Crystal	Symmetry	System	Method	Result
tetragonal Co2ZrSi2	No. 139	(100) surface plane, d_slab = 3.7 Å	DFT (PBEsol)	WF 4.68 eV
rhombohedral ZnSnTe3	No. 160	-	DFT (PBE)	DOS within ~0.2 eV of EF 0.428 states/eV per atom
monoclinic In2SeS	No. 12	-	DFT-LDA	electron band mass 0.24 m_0
rhombohedral TiBi2AlO6	No. 148	(11-20) surface plane, d_slab = 11.1 Å	DFT (PBEsol)	surface energy γ 0.53 J m⁻²